First-principles data

Within HSE06-D3(BJ) on r2SCAN+rVV10 geometries, bilayer SnSe₂ in the antiparallel AbC CbA configuration (stacking order: bottom → top, anions: uppercase) (remark: not checked against measurements; sensitive to the layer spacing, which this method didn't relax) is found to have an energy relative to AbC AcB stacking of 143.87 meV per unit cell.

Within rev-vdW-DF2, bilayer ZrSe₂ in the antiparallel AbC CbA configuration (in-plane lattice strained -4% along both axes, site letters run upward, cations lowercase and anions uppercase) (remark: not checked against measurements; rough, as the gap is nearly or fully closed; sensitive to the choice of valence shells) is found to have an energy relative to AbC AcB stacking of 66.06 meV per unit cell and an interlayer spacing between the facing atomic planes of 3.518 Å.